Simulation summary

Σ19(116) grain boundary in Mo with S at interstitial site 1 by LDA (CP2K, on a learned potential's structure, mesh ang: 28, transmission mesh ang: 130) => specific resistance 1.142 fΩ m²
(11-21) ruthenium grain boundary containing an interstitial carbon impurity in cavity 1 by LDA (CP2K, on a learned potential's structure, mesh ang: 28, transmission mesh ang: 130) => specific resistance 0.652 fΩ m²
Σ5(100) twist grain boundary in copper by r2SCAN (VASP, on a learned potential's structure, cutoff ev: 450, mesh ang: 32) => GB energy 0.871 J/m2
oxygen on Hf(0001) at -2% strain by r2SCAN (VASP, four layers) => oxygen adsorption energy for the coverage step from 1/2 to 1 ML -5.43 eV
oxygen adsorbed on V(110) by HSE06 (VASP, free layers: 2, k points: 12, layers: 4) => adsorption energy of oxygen at a coverage of 1/4 ML -5.45 eV, change in work function at a coverage of 1/4 monolayer -0.41 eV
C-decorated Σ11(113) Cu GB (interstitial positions 1 and 3 occupied, 3-fold cell) by HSE06 (VASP, on a learned potential's structure, coarse mesh) => segregation energy normalized by the number of defects -1.06 eV, GB energy -0.76 J/m2
wide sample 4 of the Si/amorphous Ti0.50Si0.50 junction with Si replaced by S at site 8 of the film (coordination shell of 4 Ti and 5 Si) by DFT-r2SCAN => dopant-induced volume change ΔV 5.79 Å³, energy change remaining after removal of the dopant 0.00085 eV, residual volume change after dopant removal (absolute value) 0.55 Å³
Σ3(111) GB in Mo with interstitial C at site 1 in a 2× supercell by LDA (VASP, on a learned potential's structure, grain ang: 14, mesh ang: 30, relaxed ang: 9) => segregation energy normalized by the number of defects -2.40 eV
second variant of the Σ7(123) boundary in iridium with phosphorus occupying interstice 3 by LDA (CP2K, on a learned potential's structure) => specific resistance 0.731 fΩ m²
interfacial carbon migration via the Si⁰-Si²⁺-O route in Si(001)/SiO2 (structural model A, entry 38, d_Si-Si = 2.34 Å, θ_Si-O-Si = 143°) by r2SCAN (VASP, relaxed, force limit: 0.015) => migration barrier 3.89 eV
atom of antimony inserted among 1 Ti, 4 Ge and 5 Si neighbours in a void of the amorphous Ti0.50(Si,Ge)0.50 contact film on Si0.5Ge0.5 (sample no. 14, site no. 1) by HSE06+SOC => impurity segregation energy from the bulk 1.50 eV, electron Schottky barrier shift ΔφBn 0.374 eV
O2 on Ir(111) covered by a single atomic layer of Pt (no coadsorbates) by HSE06 (VASP) => O2 dissociation activation energy Ea 1.05 eV, energy change on dissociative chemisorption of O2 -0.93 eV, surface work function φ prior to O2 adsorption 5.61 eV